First-principles data

We ran rev-vdW-DF2 on HI* + Cl* → HCl* + I* on Mo(110) predosed to 8.9 Cl per nm² (surface cell area 1.12 nm²) (remark: this method missed its lab check on clean surfaces' barriers) and found that its Ea relative to separately adsorbed reactants is 0.81 eV.